* MgAg4Zn3 [P4/mmm]: r2SCAN volume-normalised absorption cross-section of a small spherical particle in water over 400–700 nm 21 μm²/μm³, volume-normalised absorption cross-section of a small spherical particle in water over 700–1350 nm 0.64 μm²/μm³
* SrMg2Cu4 [I4/mcm]: r2SCAN volume-normalised absorption cross-section of a small spherical particle in water over 400–700 nm 26 μm²/μm³, volume-normalised absorption cross-section of a small spherical particle in water over 700–1350 nm 3.7 μm²/μm³
* Ba2Cu2Al3 [C2/m]: r2SCAN volume-normalised absorption cross-section of a small spherical particle in water over 400–700 nm 18 μm²/μm³, volume-normalised absorption cross-section of a small spherical particle in water over 700–1350 nm 6.8 μm²/μm³
* ScZrRuAl [P4mm]: r2SCAN volume-normalised absorption cross-section of a small spherical particle in water over 400–700 nm 10 μm²/μm³, volume-normalised absorption cross-section of a small spherical particle in water over 700–1350 nm 3.1 μm²/μm³
* MgPt2RhO6 [Cmmm]: r2SCAN volume-normalised absorption cross-section of a small spherical particle in water over 400–700 nm 9.7 μm²/μm³, volume-normalised absorption cross-section of a small spherical particle in water over 700–1350 nm 7.5 μm²/μm³
* Y2Zn2Al3 [Cmcm]: r2SCAN volume-normalised absorption cross-section of a small spherical particle in water over 400–700 nm 13 μm²/μm³, volume-normalised absorption cross-section of a small spherical particle in water over 700–1350 nm 5.0 μm²/μm³
* In2Se [C2/m]: r2SCAN+rVV10 volume-normalised absorption cross-section of a small spherical particle in water over 400–700 nm 10 μm²/μm³, volume-normalised absorption cross-section of a small spherical particle in water over 700–1350 nm 4.6 μm²/μm³
* HfPdZn2 [F-43m]: r2SCAN volume-normalised absorption cross-section of a small spherical particle in water over 400–700 nm 18 μm²/μm³, volume-normalised absorption cross-section of a small spherical particle in water over 700–1350 nm 4.3 μm²/μm³